{"compound": "hydroxyl-covered monoclinic HfO2(-111) with OH densities of 2.3 nm⁻² (terminal) and 2.3 nm⁻² (bridging)", "system": "Al atom (bonded to O and 2 C, and to 2 O of the surface) of intact adsorbed AlMe2(OiPr), coverage 0.76 × 10¹⁴ cm⁻²", "method": "PBEsol ΔSCF on r2SCAN+rVV10 geometries", "remark": "not checked against measurements", "Al 2p3/2 CLS (ref. Al bonded to O and 2 C in gas-phase DMAI) [eV]": -1.25}
{"compound": "amorphous Al2O3 with a surface fluorine density of 7.2 nm⁻²", "system": "Al atom (in C2H6Al; bonded to 2 C, and to 2 F of the surface) of reacted AlMe3 (split into C2H6Al (on F) and CH3 (on Al)), coverage 0.90 × 10¹⁴ cm⁻²", "method": "PBEsol ΔSCF on r2SCAN+rVV10 geometries", "remark": "its lab check passed, but had no case like this; one small patch, and a learned potential made the glass; the surface is metastable, as it has a lower form; other products may be lower", "ΔBE(Al 2p3/2) vs. the substrate peak [eV]": -0.25}
{"compound": "bare (10-10) face of AlN", "system": "surface Al atom (bonded to 3 N; 0.9 Å below the adsorbate-free surface's top heavy atom) beside reacted NF3 (split into N (on N) and 3 × F (on Al)), coverage 1.08 × 10¹⁴ cm⁻²", "method": "HSE06 ΔSCF on r2SCAN+rVV10 geometries", "remark": "its lab check passed, but had no case like this; other products may be lower", "ΔBE(Al 2p3/2) vs. the substrate peak [eV]": 0.78}
{"compound": "amorphous SiO2 with 4.1 Si-CH3 per nm²", "system": "Al atom (bonded to O and 2 C, and to O of the surface) of intact adsorbed AlMe2(OiPr), coverage 0.69 per nm²", "method": "PBEsol ΔSCF on r2SCAN+rVV10 geometries", "remark": "not checked against measurements; one small patch, and a learned potential made the glass", "Al 2p3/2 CLS (ref. Al bonded to O and 2 C in gas-phase DMAI) [eV]": -0.99}
{"compound": "bare RuAl(110)", "system": "surface Al atom (bonded to 6 Ru and 2 Al, and to O of the adsorbate; 0.1 Å above the adsorbate-free surface's top heavy atom) beside intact adsorbed acetic acid, coverage 1.00 per nm²", "method": "RPBE ΔSCF on r2SCAN+rVV10 geometries", "remark": "its lab check passed, but had no case like this", "ΔBE(Al 2p3/2) vs. the substrate peak [eV]": 0.66}
{"compound": "Mo(110) (clean surface)", "system": "Al atom (in AlCl; bonded to Cl, and to 4 Mo of the surface) of reacted AlCl3 (split into AlCl (on Mo) and 2 × Cl (on Mo)), coverage 0.89 × 10¹⁴ cm⁻²", "method": "r2SCAN ΔSCF on r2SCAN+rVV10 geometries", "remark": "not checked against measurements; other products may be lower", "Al 2p3/2 CLS relative to Al coordinated to 3 Cl in an isolated AlCl3 molecule, with the pre-adsorption surface work function added [eV]": -5.52, "initial-state Al 2p3/2 binding energy shift (vs. Al bound to 3 Cl in gaseous AlCl3, work function of the adsorbate-free surface added) [eV]": -1.93, "Al 2p3/2 binding-energy shift due to final-state effects, relative to aluminum bonded to 3 chlorine atoms in gaseous AlCl3, after adding the work function of the surface without adsorbates [eV]": -3.59}
{"compound": "bare (100) face of MgO", "system": "Al atom (bonded to 2 C and Cl, and to O of the surface) of intact adsorbed AlMe2Cl, coverage 0.71 × 10¹⁴ cm⁻²", "method": "r2SCAN ΔSCF on r2SCAN+rVV10 geometries", "remark": "not checked against measurements", "Al 2p3/2 core-level shift with respect to Al bound to 2 C and Cl in gaseous dimethylaluminum chloride [eV]": -2.84, "initial-state part of the Al 2p3/2 shift (relative to Al bonded to 2 C and Cl in gaseous AlMe2Cl) [eV]": -1.67, "final-state (screening) part of the Al 2p3/2 shift (relative to Al bonded to 2 C and Cl in gaseous AlMe2Cl) [eV]": -1.17}
{"compound": "(2×2)-O_fcc/Ir(111) at θ_O = 0.25", "system": "Al atom (in C4H10AlO; bonded to O and C, and to O and Ir of the surface) of reacted AlMe2(OiPr) (split into C4H10AlO (on Ir and O) and CH3 (on O)), coverage 0.98 × 10¹⁴ cm⁻²", "method": "r2SCAN ΔSCF on r2SCAN+rVV10 geometries", "remark": "not checked against measurements; other products may be lower", "core-level Al 2p3/2 binding-energy shift (relative to Al bonded to O and 2 C in gaseous AlMe2(OiPr), after adding the adsorbate-free surface's work function) [eV]": -1.27, "initial-state part of the Al 2p3/2 shift (relative to Al bonded to O and 2 C in gaseous AlMe2(OiPr), after adding the adsorbate-free surface's work function) [eV]": 1.35, "final-state (screening) part of the Al 2p3/2 shift (relative to Al bonded to O and 2 C in gaseous AlMe2(OiPr), after adding the adsorbate-free surface's work function) [eV]": -2.62}
{"compound": "bare NiAl(110)", "system": "surface Al atom (bonded to 6 Ni and 4 Al, and to Cl of the adsorbate; level with the adsorbate-free surface's top heavy atom) beside reacted Si2Cl6 (split into Cl5Si2 (on Ni) and Cl (on Al and Ni)), coverage 1.08 per nm²", "method": "r2SCAN ΔSCF on r2SCAN+rVV10 geometries", "remark": "its lab check passed, but had no case like this; other products may be lower", "ΔBE(Al 2p3/2) vs. the substrate peak [eV]": 0.53, "Al 2p3/2 XPS shift due to initial-state effects, measured from the substrate's own peak [eV]": 0.63, "final-state relaxation term in BE(Al 2p3/2) − BE(substrate Al 2p3/2) [eV]": -0.10}